Al₃Ga₅Se₇Te [P3m1, No. 156] was studied in rev-vdW-DF2, where its volume equals 25.7 Å³ per atom.